Computed values

| formula | functional | remark | result |
|---|---|---|---|
| single Ru adatom on Cu(100) with Ge in a quarter of its top layer | transition-state theory on RPBE with r²SCAN+rVV10's prefactor | not checked against measurements; the adatom is metastable, as it's lower once it enters or rearranges the surface; functionals disagree on its spin; the added element's arrangement is assumed; the prefactor is assumed, and may be tenfold off; only a scale, as the barrier is under 3 kT | exchange frequency per pathway with a surface atom at 400 °C 3.4e+11 s⁻¹ |
| single Ru adatom on W(110) with Co in a quarter of its top layer | transition-state theory on PBEsol | not checked against measurements; the added element's arrangement is assumed; the prefactor is assumed, and may be tenfold off | exchange frequency per pathway with a surface atom at 25 °C 2e-06 s⁻¹; exchange frequency per pathway with a surface atom at 100 °C 0.0087 s⁻¹; exchange frequency per pathway with a surface atom at 250 °C 120 s⁻¹; exchange frequency per pathway with a surface atom at 400 °C 24000 s⁻¹ |
| single Ru adatom on Mo(110) with Si in a quarter of its top layer | transition-state theory on r²SCAN+rVV10 | not checked against measurements; the added element's arrangement is assumed; the prefactor is assumed, and may be tenfold off | exchange frequency per pathway with a surface atom at 25 °C 0.019 s⁻¹; exchange frequency per pathway with a surface atom at 100 °C 14 s⁻¹; exchange frequency per pathway with a surface atom at 250 °C 25000 s⁻¹; exchange frequency per pathway with a surface atom at 400 °C 1.6e+06 s⁻¹ |
| a single Co adatom on Co(0001) with Bi in a quarter of its top layer | transition-state theory on r²SCAN+rVV10 with RPBE's prefactor | not checked against measurements; the adatom is metastable, as it's lower once it enters or rearranges the surface; the added element's arrangement is assumed; the prefactor is assumed, and may be tenfold off | exchange frequency per pathway with a surface atom at 25 °C 280 s⁻¹; exchange frequency per pathway with a surface atom at 100 °C 28000 s⁻¹; exchange frequency per pathway with a surface atom at 250 °C 5.3e+06 s⁻¹; exchange frequency per pathway with a surface atom at 400 °C 9.7e+07 s⁻¹ |
| single Cu adatom on Ta(110) with Zn in a quarter of its top layer | transition-state theory on r²SCAN+rVV10 | not checked against measurements; the added element's arrangement is assumed; the prefactor is assumed, and may be tenfold off | exchange frequency per pathway with a surface atom at 25 °C 0.0058 s⁻¹; exchange frequency per pathway with a surface atom at 100 °C 5.2 s⁻¹; exchange frequency per pathway with a surface atom at 250 °C 12000 s⁻¹; exchange frequency per pathway with a surface atom at 400 °C 890000 s⁻¹ |